Calculations on an O vacancy holding two H (charge +2) in InGaZnO₄ in the amorphous phase with r²SCAN (remark: not checked against measurements; a learned potential made the glass; with the core hole its sign may differ; some sites aren't minima in HSE06; some sites include a lasting rearrangement of the glass) yield a scatter (1σ) of the initial-state O 1s binding-energy shift (among 15 sites, each averaged over the O other than a hydroxyl's within 4 Å of the defect, relative to the same atoms without it) of 0.07 eV.